First-principles data

formula	symmetry	system	theory	ε(1-/2-) − Ev [eV]	shift per unit pressure of the (-1/-2) defect level measured from the valence band edge, ET − EV [meV/GPa]	pressure coefficient of the depth of the (-1/-2) charge transition level below the conduction band edge [meV/GPa]
C	Fd-3m	(S_C + V_C) complex, ground-state configuration in each charge state	r2SCAN	4.02	10	-5